PBEsol predicts that Mn2Sr2O5 [Pbam, no. 55] (ferromagnetic configuration) has a magnetization M of 0.89 μB/atom. PBE+D3(BJ) gives ordered ReSe1.5Te0.5 [P3m1, no. 156] a magnetization M of 0.07 μB/atom. PBEsol predicts that NiIrCo [P3m1] (+1.5% shear strain between [0001] and [11-20]) (remark: doubtful) has a magnetization M of 0.00 μB/atom. PBE predicts that MnNa5O4 [Pmn21, no. 31] (ferromagnetic configuration) has a magnetization M of 0.40 μB/atom. PBE gives MnCo [R-3m] (+1% uniaxial strain along [11-20]) (remark: doubtful) a magnetization M of 0.36 μB/atom. PBE gives MnAgO2 [P63/mmc, no. 194] a magnetization M of 1.00 μB/atom. PBE+D3(BJ) predicts that VW3S5Se3 [P3m1, no. 156] has a magnetization M of 0.07 μB/atom. r2SCAN+rVV10 predicts that MnCsI3 [P63/mmc, no. 194] has a magnetization M of 0.00 μB/atom.